Q: What does PET-OMat-S+D3(BJ) (machine-learned potential) give for AsNS2F6 (space group C2/m) (remark: without LO-TO splitting)?
A: The highest phonon wavenumber at q = 0 (without LO–TO splitting) is 1505 cm^-1.

Q: What does PBEsol give for Cd4SSe2Te (space group P4/mmm)?
A: The electronic DOS in a window of about ±0.2 eV centered on the Fermi energy is 0.206 states/eV per atom.

Task: estimate the r2SCAN result for ScCoIr2B2 (space group Cccm).
Answer: maximum distance from Sc to its first-shell neighbors 3.047 angstrom

Q: What does HSE06 give for LaTiO (space group P4/nmm)?
A: The mean atomic volume is 17.9 Å³/atom.